Calculated properties

formula, symmetry, case, method, result
CCa4Fe4N3P4, I4mm, -, HSE06, average DOS within approximately ±0.4 eV of the Fermi level 0.191 states/eV per atom
Nb16TaTi, C2/m, -, PBEsol, average DOS within approximately ±0.4 eV of the Fermi level 1.428 states/eV per atom
CoRhTiTl, I-4m2, -, vdW-DF-cx, average DOS within approximately ±0.4 eV of the Fermi level 0.698 states/eV per atom; largest single-site spin moment (m_max) 1.005 Bohr magnetons
MoSeTe, Pm, "under biaxial strain of -1.5% in the (001) plane, other dimensions fixed", rev-vdW-DF2, average DOS within approximately ±0.4 eV of the Fermi level 0.326 states/eV per atom; E_strained − E_unstrained 6.382 meV per atom; average in-plane stress (tensile positive) -2.888 GPa